First-principles data

formula; symmetry; case; theory; remark; result
Pd6CuBi; P4/mmm, No. 123; neutral Pd vacancy defect (next to 4 Cu and 8 Pd), 32-atom supercell; r²SCAN+SOC; -; near-Fermi-level density of states (DOS, window half-width ≈ 0.4 eV) 0.835 states/eV per atom
BaMg9Al3; C2/m, No. 12; Ag on the Mg site (10-fold site), 1/36 substitution; HSEsol; doubtful; near-Fermi-level density of states (DOS, window half-width ≈ 0.4 eV) 0.354 states/eV per atom
MnFe2Co4Pd2; P3m1; Ga substituting for Co (next to 9 Co and 3 Pd), 6.25% Ga; mBEEF; -; "near-Fermi-level density of states (DOS, window half-width ≈ 0.4 eV) 0.728 states/eV per atom; spin polarisation of the electronic states near the Fermi level -53.25 %; M_tot per cell 65.96 μ_B; largest local spin magnetic moment μ_spin 3.357 μ_B"
Ge3Bi2S6; Cm, No. 8; As on the S site (site 3 of 6), 1/18 substitution; rVV10; -; near-Fermi-level density of states (DOS, window half-width ≈ 0.4 eV) 0.167 states/eV per atom
Mg3HfCo8; P3m1, No. 156; -; GGA-PBEsol; -; "near-Fermi-level density of states (DOS, window half-width ≈ 0.4 eV) 1.142 states/eV per atom; spin polarisation of the electronic states near the Fermi level -42.95 %; largest local spin magnetic moment μ_spin 1.287 μ_B"
TiIr2Ga; P4/mmm, No. 123; neutral Ga-on-Ti antisite, 32-atom supercell; r2SCAN meta-GGA; -; near-Fermi-level density of states (DOS, window half-width ≈ 0.4 eV) 0.343 states/eV per atom
PuNiGa; P31m, No. 157; Ca on the Pu site, 1/9 substitution; PBEsol+SOC; not the ground state; "near-Fermi-level density of states (DOS, window half-width ≈ 0.4 eV) 1.713 states/eV per atom; M_tot per cell 35.61 μ_B; largest local spin magnetic moment μ_spin 4.437 μ_B; largest orbital moment magnitude on any atom 2.716 μ_B"
NbIrCo4; F-43m, No. 216; neutral Nb vacancy defect, 24-atom supercell; r2SCAN meta-GGA; -; "near-Fermi-level density of states (DOS, window half-width ≈ 0.4 eV) 0.926 states/eV per atom; spin polarisation of the electronic states near the Fermi level -49.47 %; M_tot per cell 30.68 μ_B; largest local spin magnetic moment μ_spin 1.987 μ_B"